Compound	Case	Functional	Remark	Result
O-deficient site (V_O) with added N close to the a-Al₂O₃/a-InGaZn₄O₇ interface	6.4 Å into the a-InGaZn₄O₇ from interface 1	DFT-r2SCAN	one site in one model; a lower structure may be missing; includes a wider rearrangement of the stack; not checked against measurements	binding energy (positive if bound) relative to a free N atom (charge +2 before and after) 2.54 eV; binding energy (positive if bound) relative to a free N atom (Fermi level at the VBM of amorphous InGaZn4O7) 2.96 eV
Se vacancy with added N near the interface of amorphous HfO2 on monolayer WSe2	defect depth 1.6 Å from interface 1, host monolayer WSe₂	HSE06+D3(BJ)	one site in one model; not checked against measurements	binding energy (positive if bound) relative to a free N atom (charge 0 before and after) 6.59 eV; binding energy (positive if bound) relative to a free N atom (charge -1 before and after) 7.41 eV; binding energy (positive if bound) relative to a free N atom (Fermi level at the VBM of monolayer WSe2) 6.59 eV; binding energy (positive if bound) relative to a free N atom (Fermi level at mid-gap of monolayer WSe2) 7.16 eV; binding energy (positive if bound) relative to a free N atom (Fermi level at the CBM of monolayer WSe2) 7.32 eV
O-deficient site (V_O) with added N close to the a-SiO₂/a-InGaZnO₄ interface	0.3 Å into the a-SiO₂ from interface 1	HISS	one site in one model; a nearby site is lower; a lower state of another sort isn't counted; the passivant doesn't stay bonded at the defect; includes a wider rearrangement of the stack; an unsure charge correction; its depth differs with its charge; not checked against measurements	binding energy (positive if bound) relative to a free N atom (Fermi level at the VBM of amorphous InGaZnO4) 6.37 eV
O-deficient site (V_O) with added N close to the a-HfO₂/a-InGaZn₄O₇ interface	1.0 Å into the a-HfO₂ from interface 1	DFT-r2SCAN	one site in one model; the defect moves or rebonds away from this site; a lower structure may be missing; includes a wider rearrangement of the stack; not checked against measurements	binding energy (positive if bound) relative to a free N atom (charge +2 before and after) 1.63 eV; binding energy (positive if bound) relative to a free N atom (Fermi level at mid-gap of amorphous InGaZn4O7) 1.63 eV
an O vacancy with added N near the interface of amorphous HfO2 on amorphous InGa3Zn2O8	2.5 Å into the amorphous InGa3Zn2O8 from interface 1	DFT-r2SCAN	one site in one model; includes a wider rearrangement of the stack; a lower structure may be missing; not checked against measurements	binding energy (positive if bound) relative to a free N atom (charge +2 before and after) 2.48 eV; binding energy (positive if bound) relative to a free N atom (Fermi level at the CBM of amorphous InGa3Zn2O8) 3.69 eV
an O vacancy with added N near the interface of amorphous Al2O3 on amorphous InGaZnO4	0.2 Å into the amorphous InGaZnO4 from interface 1	DFT-r2SCAN	one site in one model; a lower structure may be missing; not checked against measurements	binding energy (positive if bound) relative to a free N atom (Fermi level at the CBM of amorphous InGaZnO4) 3.48 eV
an O vacancy with added N near the interface of amorphous Al2O3 on amorphous In3GaZn2O8	2.6 Å into the amorphous In3GaZn2O8 from interface 1	DFT-HSE06	one site in one model; includes a wider rearrangement of the stack; not checked against measurements	binding energy (positive if bound) relative to a free N atom (Fermi level at the CBM of amorphous In3GaZn2O8) 4.26 eV
an O vacancy with added N near the interface of amorphous Al2O3 on amorphous InGa3Zn2O8	1.1 Å into the amorphous InGa3Zn2O8 from interface 1	DFT-HSE06	one site in one model; a lower structure may be missing; includes a wider rearrangement of the stack; not checked against measurements	binding energy (positive if bound) relative to a free N atom (charge +2 before and after) 2.37 eV
O-deficient site (V_O) with added N close to the a-HfO₂/a-In₂O₃ interface	2.4 Å into the a-In₂O₃ from interface 1	DFT-r2SCAN	one site in one model; a lower structure may be missing; includes a wider rearrangement of the stack; not checked against measurements	binding energy (positive if bound) relative to a free N atom (charge +2 before and after) 1.79 eV; binding energy (positive if bound) relative to a free N atom (Fermi level at the VBM of amorphous In2O3) 3.89 eV; binding energy (positive if bound) relative to a free N atom (Fermi level at mid-gap of amorphous In2O3) 2.76 eV; binding energy (positive if bound) relative to a free N atom (Fermi level at the CBM of amorphous In2O3) 1.79 eV
near-interfacial (V_O + N) defect in the a-Al₂O₃/bixbyite In₂O₃(001) heterostructure	2.4 Å deep in bixbyite-phase In₂O₃, relative to interface 1	DFT-HSE06	one site in one model; not checked against measurements	binding energy (positive if bound) relative to a free N atom (charge +2 before and after) 1.40 eV; binding energy (positive if bound) relative to a free N atom (charge +1 before and after) 2.51 eV; binding energy (positive if bound) relative to a free N atom (charge 0 before and after) 3.82 eV; binding energy (positive if bound) relative to a free N atom (Fermi level at the VBM of bixbyite In2O3) 2.98 eV; binding energy (positive if bound) relative to a free N atom (Fermi level at mid-gap of bixbyite In2O3) 1.68 eV; binding energy (positive if bound) relative to a free N atom (Fermi level at the CBM of bixbyite In2O3) 4.22 eV